{"compound": "the gas-phase dissociative ionization e⁻ + WO2(NMe2) → WO2⁺ + NMe2 + 2 e⁻", "method": "r2SCAN-D4//ωB97X-D3(BJ)", "remark": "not checked against measurements", "minimum energy thermochemically required for the reaction at 0 K [eV]": 12.95}
{"compound": "H⁻ formation from gaseous HONO by electron-induced ion-pair dissociation, leaving NO2⁺", "system": "parent molecule: nitrous acid", "method": "ωB97M-V//ωB97X-D3(BJ)", "remark": "not checked against measurements", "minimum energy thermochemically required for the reaction at 0 K [eV]": 12.24}
{"compound": "the gas-phase ion-pair formation e⁻ + Ru(allyl)I(CO)3 → Ru(allyl)I(CO)2⁻ + CO⁺ + e⁻", "method": "PBE0-D3(BJ)//ωB97X-D3(BJ)", "remark": "not checked against measurements", "minimum energy thermochemically required for the reaction at 0 K [eV]": 13.42}
{"compound": "the gas-phase dissociative ionization e⁻ + ZnMe(OiPr) → ZnMe + OiPr⁺ (rearranged) + 2 e⁻", "method": "PBE0-D3(BJ)//ωB97X-D3(BJ)", "remark": "not checked against measurements", "minimum energy thermochemically required for the reaction at 0 K [eV]": 9.27}
{"compound": "the gas-phase dissociative electron attachment e⁻ + Mo(O2CH)3 → Mo(O2CH)2⁻ (rearranged) + O2CH", "method": "PBE0-D3(BJ)//ωB97X-D3(BJ)", "remark": "not checked against measurements; a ground state's spin is unsure", "minimum energy thermochemically required for the reaction at 0 K [eV]": 3.22}
{"compound": "ion-pair process e⁻ + C3F3 → [CF2C]⁻ + [CF]⁺ + e⁻ (gas phase)", "system": "parent molecule: trifluoropropargyl radical", "method": "ωB97M-V//ωB97X-D3(BJ)", "remark": "not checked against measurements", "minimum energy thermochemically required for the reaction at 0 K [eV]": 12.04}
{"compound": "gas-phase dissociative ionization e⁻ + OSiMe3 → Si(O)Me2 + CH3⁺ + 2 e⁻", "system": "parent molecule: trimethylsiloxyl radical", "method": "ωB97M-V//ωB97X-D3(BJ)", "remark": "not checked against measurements", "minimum energy thermochemically required for the reaction at 0 K [eV]": 10.85}
{"compound": "the gas-phase dissociative ionization e⁻ + SiPhF2 → SiPhF⁺ + F + 2 e⁻", "method": "B2GP-PLYP-D3(BJ)//ωB97X-D3(BJ)", "remark": "not checked against measurements", "minimum energy thermochemically required for the reaction at 0 K [eV]": 13.31}
{"compound": "gas-phase dissociative electron attachment e⁻ + CrO2Me2 → Cr(O)Me2 + O⁻", "method": "PBE0-D3(BJ)//ωB97X-D3(BJ)", "remark": "not checked against measurements; the double hybrid and the other functionals disagree", "minimum energy thermochemically required for the reaction at 0 K [eV]": 3.30}
{"compound": "gas-phase ion-pair formation e⁻ + GeCl(NMe2) → Ge(NMe2)⁺ + Cl⁻ + e⁻", "method": "CCSD(T)//ωB97X-D3(BJ)", "remark": "not checked against measurements", "minimum energy thermochemically required for the reaction at 0 K [eV]": 7.08}
{"compound": "dissociative electron attachment to gas-phase IrO2Cl2 yielding O⁻ and IrOCl2", "method": "ωB97M-V//ωB97X-D3(BJ)", "remark": "not checked against measurements; unsure, as CCSD(T) disagrees", "minimum energy thermochemically required for the reaction at 0 K [eV]": 1.42}
{"compound": "the gas-phase dissociative ionization e⁻ + SeF → Se⁺ + F + 2 e⁻", "method": "PBE0-D3(BJ)//ωB97X-D3(BJ)", "remark": "not checked against measurements", "minimum energy thermochemically required for the reaction at 0 K [eV]": 13.11}
{"compound": "gas-phase ion-pair formation e⁻ + SnCpMe3 → SnMe3⁺ + Cp⁻ + e⁻", "method": "r2SCAN-D4//ωB97X-D3(BJ)", "remark": "not checked against measurements", "minimum energy thermochemically required for the reaction at 0 K [eV]": 6.97}
{"compound": "the gas-phase dissociative ionization e⁻ + ZnMe(NiPr2) → ZnMe⁺ + NiPr2 + 2 e⁻", "method": "r2SCAN-D4//ωB97X-D3(BJ)", "remark": "not checked against measurements", "minimum energy thermochemically required for the reaction at 0 K [eV]": 10.36}
{"compound": "gas-phase ion-pair formation e⁻ + NbEtF4 → NbF4⁻ + C2H5⁺ + e⁻", "method": "B2GP-PLYP-D3(BJ)//ωB97X-D3(BJ)", "remark": "not checked against measurements", "minimum energy thermochemically required for the reaction at 0 K [eV]": 8.74}
{"compound": "gas-phase ion-pair formation e⁻ + ZrCl(NMe2)2 → ZrCl(NMe2)⁺ + NMe2⁻ + e⁻", "method": "ωB97M-V//ωB97X-D3(BJ)", "remark": "not checked against measurements", "minimum energy thermochemically required for the reaction at 0 K [eV]": 9.69}
{"compound": "the gas-phase ion-pair formation e⁻ + Al(NCO)3 → Al(NCO)2⁺ + NCO⁻ + e⁻", "method": "CCSD(T)//ωB97X-D3(BJ)", "remark": "not checked against measurements", "minimum energy thermochemically required for the reaction at 0 K [eV]": 9.37}
{"compound": "gas-phase dissociative electron attachment e⁻ + InMe2(OSiH3) → InMe2⁻ + SiH3O", "method": "B2GP-PLYP-D3(BJ)//ωB97X-D3(BJ)", "remark": "not checked against measurements", "minimum energy thermochemically required for the reaction at 0 K [eV]": 3.14}
{"compound": "gas-phase dissociative ionization e⁻ + As(OMe)3 → As(OMe)2 + OCH3⁺ (rearranged) + 2 e⁻", "method": "B2GP-PLYP-D3(BJ)//ωB97X-D3(BJ)", "remark": "not checked against measurements", "minimum energy thermochemically required for the reaction at 0 K [eV]": 10.48}
{"compound": "electron-impact cracking of CF3SO3H gas to SO2(OH)⁺ + CF3 + 2e⁻", "system": "parent molecule: trifluoromethanesulfonic acid", "method": "CCSD(T)//ωB97X-D3(BJ)", "remark": "not checked against measurements", "minimum energy thermochemically required for the reaction at 0 K [eV]": 12.46}
{"compound": "gas-phase dissociative ionization e⁻ + InCl3(thf) → InCl2(thf) + Cl⁺ + 2 e⁻", "system": "thf: tetrahydrofuran", "method": "B2GP-PLYP-D3(BJ)//ωB97X-D3(BJ)", "remark": "not checked against measurements", "minimum energy thermochemically required for the reaction at 0 K [eV]": 16.84}
{"compound": "the gas-phase dissociative ionization e⁻ + MeOCH2CH2OMe → CH3OCH2CH2 + OCH3⁺ (rearranged) + 2 e⁻", "system": "parent molecule: 1,2-dimethoxyethane", "method": "r2SCAN-D4//ωB97X-D3(BJ)", "minimum energy thermochemically required for the reaction at 0 K [eV]": 10.62}
{"compound": "gas-phase ion-pair formation e⁻ + (CH2SiH2)2 → C2H7Si2⁺ (SMILES [CH]1[SiH2]C[SiH2]1) (rearranged) + H⁻ + e⁻", "system": "parent molecule: 1,3-disilacyclobutane", "method": "PBE0-D3(BJ)//ωB97X-D3(BJ)", "remark": "not checked against measurements", "minimum energy thermochemically required for the reaction at 0 K [eV]": 10.00}
{"compound": "gas-phase dissociative electron attachment e⁻ + GaCl(OEt) → GaCl⁻ + OEt", "method": "B2GP-PLYP-D3(BJ)//ωB97X-D3(BJ)", "remark": "not checked against measurements; a structure keeps a stray imaginary mode", "minimum energy thermochemically required for the reaction at 0 K [eV]": 1.38}